Computed values

When Zn3SeTe2 in P3m1, #156 is calculated with PBE+D3, the directional harmonic mean hole mass ⟨1/mh*⟩⁻¹ is 0.178 m_0, the Hill shear modulus is 23.53 GPa, the VRH Young's modulus is 61.26 GPa, the elastic stiffness c11 is 88.38 GPa and the elastic stiffness c12 is 33.87 GPa.
We ran r2SCAN+D3(BJ) on β-gallium monosulfide and found that its calculated Eg^dir is 2.274 eV. Measurements on it find a smallest direct gap of 2.83 eV (single crystal, 298 K, peak position, possibly excitonic, reflection peak).
When CaHfO2F2 in R3m, #160 (uniaxial strain ε = -2.4% along [11-20]) is calculated with DFT (LDA), the volume per atom is 11.5 Å3/atom.
When ordered Ta0.25Nb0.75Bi in Pmm2, #25 (uniaxial strain ε = -1% along [001]) is calculated with DFT-PBE, the lattice parameter a is 3.853 Å, the cell length b is 3.867 Å, the unit-cell edge length c is 12.45 Å, the density ρ is 11.60 g cm⁻³, the average nearest-neighbour interatomic distance is 2.885 Å and the minimum first-shell coordination distance d_min of Bi is 2.881 Å.
We ran DFT-PBEsol on NiAl3 in R-3m and found that its electronic DOS in a window of about ±0.2 eV centered on the Fermi energy is 0.313 states/eV per atom, its average band velocity magnitude at EF is 6.882 10⁵ m/s, its direction-averaged Drude plasma frequency is 6.376 eV, its ab-plane unscreened plasma frequency is 6.549 eV, its intraband plasma frequency ωp (E ∥ c) is 6.017 eV and its orientation-averaged ρλ product is 11.32 10⁻¹⁶ Ω m².
When Ni3Ag2CuSn2 in Pm, #6 (biaxial ε∥ = +1.5%, (010) plane) is calculated with DFT-PBEsol, the volume per atom is 14.7 Å3/atom.
We ran SevenNet-l3i5 (machine-learned potential) on Al2SnO5 in Pnma, #62 (remark: without LO-TO splitting) and found that its highest phonon wavenumber at q = 0 (without LO–TO splitting) is 951 cm⁻¹.
We ran DFT-PBE on cubic potassium silicofluoride (remark: doubtful) and found that its directional harmonic mean hole mass ⟨1/mh*⟩⁻¹ is 6.406 m_0.
When BiVO3 in R3m, #160 is calculated with MACE-MPA-0 (machine-learned potential) (remark: without LO-TO splitting), the highest phonon wavenumber at q = 0 (without LO–TO splitting) is 538 cm⁻¹.
We ran SevenNet-0 (machine-learned potential) on LiLaTiNbO6 in F-43m, #216 and found that its volume per atom is 12.5 Å3/atom.
When FeCoNi in Imm2, #44 is calculated with DFT-PBEsol, the enthalpy of formation is 0.02 eV/atom.
We ran rev-vdW-DF2 on Sn2GeSi7 in R3m (+1.5% biaxial strain in the (0001) plane) and found that its volume per atom is 24.2 Å3/atom.
When Co2NiAg2CuAl6 in Pmm2 is calculated with DFT-PBEsol, the enthalpy of formation is -0.32 eV/atom.
When Mg2Ge3O8 in P6_3mc, #186 is calculated with rigid-ion Morse (force field), the volume per atom is 10.4 Å3/atom.
We ran PET-OMat-S (machine-learned potential) on TiTaMo in Imma (+1.8% shear strain between [100] and [001]) and found that its energy relative to the unstrained structure is 0.931 meV per atom and its shearing stress is 0.998 GPa.
We ran DFT-PBEsol on ordered Sc0.5Al0.5N in P3m1, #156 (remark: without LO-TO splitting) and found that its highest phonon wavenumber at q = 0 (without LO–TO splitting) is 662 cm⁻¹.